Calculations on a surface N atom (bonded to 3 Si; 0.4 Å below the adsorbate-free surface's top heavy atom; N-Si 1.72 to 1.90 Å; one of 2 alike) beside reacted SF6 (split into F2S (on N) and 4 × F (on Si)) on clean (0001) surface of β-Si3N4 (θ = 0.67 nm⁻²) with r²SCAN on r²SCAN+rVV10 geometries (remark: the surface is metastable, as it has a lower form; other products may be lower) yield a ground-state q_Bader(N) of -2.24 e and a Bader charge on core-ionised N, counting the hole's positive charge of -1.68 e.